Calculated properties

Compound	Space group	Functional	Result
LaNaTe4	P4/nbm	r²SCAN+rVV10	cell volume per atom 32.3 Å^3/atom
In2BaLiCl5	P-42m	r²SCANh	cell volume per atom 33.2 Å^3/atom
Sr2HF7	P-3m1	HSE06 hybrid DFT	calculated bandgap 4.13 eV
FeNiMgO4	Imma	r²SCAN+U	calculated density 4.60 g/cm3; decomposition energy (negative if stable) 64 meV/atom; density of states at the Fermi level 0.31 per eV per atom
P2Br7Cl11	P1	r²SCAN+D4	calculated bandgap 2.23 eV
ZnMnS2	P3m1	r2SCAN meta-GGA	E_form -1.03 eV per atom
BiAuCa2	Fm-3m	DFT (PBE)	calculated density 7.30 g/cm3; atomisation energy per atom 3.19 eV per atom; density of states at the Fermi level 0.01 per eV per atom
Al2AgNaS4	I-4	HSEsol	E_form -1.12 eV per atom
CmBO3	Pna2_1	r²SCAN+rVV10	largest site-resolved magnetic moment 6.32 μ_B; magnetization 0.00 T; energy gain of the FM state over the most stable alternative spin configuration -8.9 meV per magnetic atom
HfInRb3O5	C2/m	r2SCAN meta-GGA	cell volume per atom 16.3 Å^3/atom
cryolite-type YNa3Cl6	-	r²SCAN+rVV10	calculated density 2.53 g/cm3; decomposition energy (negative if stable) 5 meV/atom; atomisation energy per atom 3.93 eV per atom
Mg3Au2Ga4	I4/mmm	DFT (PBE)	calculated density 7.32 g/cm3; decomposition energy (negative if stable) 54 meV/atom; atomisation energy per atom 2.62 eV per atom; density of states at the Fermi level 0.33 per eV per atom
Os2MnO6	C2/m	r²SCAN+U	calculated density 8.92 g/cm3; decomposition energy (negative if stable) -2 meV/atom
Ni7Tm3B2	R-3m	DFT (PBE)	cell volume per atom 13.1 Å^3/atom
Al3BeHf2	P6_3/mmc	r2SCAN meta-GGA	B0 128 GPa
Au3LiNa4O4	Fmm2	r2SCAN meta-GGA	cell volume per atom 16.4 Å^3/atom